Compound  System  Functional  Remark  Result
gas-phase reaction Hf(CH3O)3Cp + Si(NH2)4 → Hf(CH3O)2(NH2)Cp + Si(NH2)3(OCH3)  second reactant: a molecular model of an amino group; surface modeled: silicon nitride  PW6B95-D3(BJ)//ωB97X-D3(BJ)  not checked against measurements; another of the model's groups binds in the highest saddle, which may lie too low  transition-state enthalpy at 298 K (relative to the separated reactants, singlet path, step 2 of 2) -20.1 kJ/mol
adsorbate-free Ru (0001) facet  surface Ru atom (bonded to 9 Ru, and to O of the adsorbate; 0.1 Å above the adsorbate-free surface's top heavy atom; one of 2 alike) beside the adsorbed product of the step MoO2Cl2 → MoO2Cl* + Cl*, surface coverage 0.99 nm⁻²  r²SCAN ΔSCF on r²SCAN+rVV10 geometries  its lab check passed, but had no case like this; the product may have lower forms  core-level Ru 3d5/2 binding energy (from the Fermi level, calibrated to one measured line) 279.90 eV; core-level Ru 3d5/2 binding-energy shift (relative to the substrate's own line) -0.10 eV; initial-state part of the Ru 3d5/2 shift (relative to the substrate's own line) -0.05 eV; final-state (screening) part of the Ru 3d5/2 shift (relative to the substrate's own line) -0.05 eV